Formula; Space group; System; Theory; Remark; Result
Mo5Al3; I4/mcm; -; DFT-r2SCAN; -; formation energy from the elements -0.16 eV atom⁻¹
In₄GaAsSb₄; Imm2; (010)-oriented surface, slab thickness = 9.0 Å; BEEF-vdW; -; E_vac − E_VBM 4.74 eV
BaZrIr intermetallic; P4/nmm; (100)-oriented surface, slab thickness = 9.3 Å; DFT-PBEsol; -; computed energy band gap 0.00 eV
U2W; I4/mmm; (100) surface, 5.1 Å film; HSE12s; -; DOS within ~0.2 eV of E_F 0.977 states/eV per atom
YTi₂Ru₃ intermetallic; P4/mmm; -; DFT-r2SCAN; -; computed energy band gap 0.00 eV
TiVO4; C2221; (110) surface, 13.8 Å film; r²SCAN+D3(BJ); -; electron affinity (EA) 5.14 eV
FrNa₂P (francium sodium phosphide); Pmmn; -; DFT-r2SCAN; -; V/N 32.8 Å³ per atom
SrIrIn₂ intermetallic; -; (001) surface slab, film thickness ~8 Å; HSEsol; -; computed energy band gap 0.00 eV
Dion–Jacobson layered perovskite CsSr₂Nb₃O₁₀; -; neutral Sr monovacancy, 32 atoms/cell; CAM-B3LYP; doubtful: the k-mesh, or the interpolation on it, may be too coarse; "computed maximum gap around the Fermi energy 1.934 eV; total magnetization of the cell 2 μ_B; highest spin magnetic moment among all atomic sites 0.498 μ_B"
Zr₂RuRh intermetallic; Amm2; -; DFT-PBEsol; -; "DOS within ~0.4 eV of E_F 0.515 states/eV per atom; isotropic shear modulus μ (Hill approximation) 58.93 GPa; Hill-averaged Young's modulus 159.7 GPa; highest Γ-point phonon frequency of the simulation cell 239.8 cm^-1; Hill-averaged Poisson ratio 0.355; polycrystalline P-wave velocity 5.332 km/s"
Mn₆Co₅Ni intermetallic; Immm; -; DFT-HSE06; -; highest spin magnetic moment among all atomic sites 3.625 μ_B
MoN (molybdenum nitride); P3m1; Sn replacing Mo, 1 out of 18; DFT-PBEsol; -; DOS within ~0.4 eV of E_F 0.541 states/eV per atom
MoAs₂ (molybdenum arsenide); Cmc2₁; (010)-oriented surface, slab thickness = 11.7 Å; r²SCAN+SOC; -; DOS within ~0.2 eV of E_F 0.278 states/eV per atom
Sr₂NiO₃Cl; P4/nmm; (100)-oriented surface, slab thickness = 7.6 Å; DFT-HSE06; -; electron affinity (EA) 4.66 eV
MgYSc₄ intermetallic; P4/mmm; (110)-oriented surface, slab thickness = 9.4 Å; PET-OMat-S (machine-learned potential); -; γ_surf 0.93 J/m²
Nb₃Mo₂Ru intermetallic; -; (010) surface slab, thickness ≈ 14 Å, indexed as {110} in the underlying cubic cell, Co substituted for the outermost Ru; DFT-PBEsol; -; "mean nearest-neighbour (NN) spacing 2.647 Å; vertical distance between the top and bottom atoms 11.09 Å; separation between a replacement atom and the closest atom in the rest of the thin film 2.498 Å"
BaFe₂B₂O₇; R32; -; MGGAC; not the ground state; highest spin magnetic moment among all atomic sites 4.165 μ_B
CoAuCu₄Sn₆ intermetallic; P3̄m1; -; DFT-PBEsol; -; B_0 100 GPa
ZnP₂O₄H₄; Pmma; neutral Zn monovacancy, vs. pure elements, 44 atoms/cell; r²SCAN+D3(BJ)-ATM; -; E_f 7.29 eV
marcasite-type OsTe₂; -; -; DFT (LDA); doubtful: it includes the strain energy of another functional's geometry; formation energy from the elements -0.12 eV atom⁻¹
CrP2; C2/m; (100) surface, 7.1 Å film; MS1; -; vacuum work function 4.59 eV
Cs₂CeI₆ (cesium cerium iodide); P3̄m1; -; DD-r²SCANH; -; computed energy band gap 2.38 eV
Ca₂Zn₇Ga intermetallic; P4̄m2; neutral Ca monovacancy, vs. pure elements, 30 atoms/cell; PET-MAD-S 1.6 (machine-learned potential); -; E_f 3.16 eV
Ag₃Au₃In₂ intermetallic; C2; -; MACE-MPA-0 (machine-learned potential); -; "shear sound speed (polycrystalline) 1.175 km/s; θ_D from the mean sound velocity 148.7 K"